Calculated properties

atomic F adsorbed on Ge(111), with one Cl on each top Ge atom (0.80/nm² coverage) was studied in r2SCAN+rVV10 (remark: the gap nearly closes, so it's sensitive to the cell and method), where its shortest F_ads–Ge_surf bond distance equals 1.80 Å.